crystal	symmetry	system	method	remark	result
Li7NbO6	R3	-	HSE06 (on a learned potential's structures, which DFT didn't relax again where its forces were small, with any size correction from that potential's own relaxations, and in HSE06's lattice)	here with no correction for the supercell's size	migration barrier for interstitial Cu along the easiest path, by HSE06 0.9 eV
MnFeVSb2(PO4)6	R3	-	r2SCAN+U	-	calculated least direct gap 1.75 eV; calculated band gap with spin-orbit coupling 1.40 eV
La15AuO24	I4/m	(101) surface	r2SCAN	-	surface energy 1.00 J/m²
Sr3CaBi12	Pm	-	r2SCAN+rVV10	-	net magnetic moment 0.00 μB per atom
ZnAgLiSiO4	I-4, no. 82	-	derived from HSE06, and from the study of doping limits (r2SCAN, against HSE06's band edges)	-	span between the two doping limits 1.00 eV
Sc2GdRb3O6	P63/mcm, no. 193	-	r2SCAN+U ΔSCF, scaled to measurement	-	estimated energy of Ce³⁺'s lowest 4f-5d absorption 2.00 eV
AlCd2AgS4	Pmn21, no. 31	-	r2SCAN+rVV10	-	density 4.40 g/cm³; energy above competing phases -2 meV/atom; cohesive energy 3.58 eV/atom
BiYO	P4/nmm, no. 129	(101) face	r2SCAN	-	surface energy 0.46 J/m²